Calculated properties

[GGA-PBEsol] BaCaNb2O6 (P4/mmm, no. 123): calculated band gap = 0.00 eV
[r²SCAN] TaNb3C3 (R3m), neutral C vacancy (site 1 of 3), under +1.5% of biaxial strain in the (0001) plane (on the ordered crystal's own axes), 28-atom cell: density of states within about 0.4 eV of the Fermi level = 0.434 states/eV per atom
[RPBE] Ni6GaSi (P4/mmm, no. 123), Pt_Ni (next to 8 Ni and 4 Si), 4.17% Pt: net spin moment of the cell = 3.925 μB, largest spin moment on one atom = 0.190 μB
[r²SCAN] LaYO3 (P2_1/m, no. 11): calculated smallest direct gap = 4.615 eV
[GGA-PBE] NiCuZn2 (P4/mmm, no. 123), (110) surface plane, 7.7 Å film: density of states within about 0.2 eV of the Fermi level = 0.409 states/eV per atom
[GGA-PBE] Li3YBi2 (P-3m1), neutral Li vacancy (14-fold site), 36-atom cell: mean outward shift of the defect site's first shell of neighbours = -0.038 Å, largest shift of a host atom = 0.155 Å
[PBE+D3(BJ)] YInSSe2 (R3m, no. 160): calculated smallest direct gap = 1.737 eV
[LDA] Sb2S3 (Pnma, no. 62), sheet, 2 layers: cleavage energy = 0.51 J/m²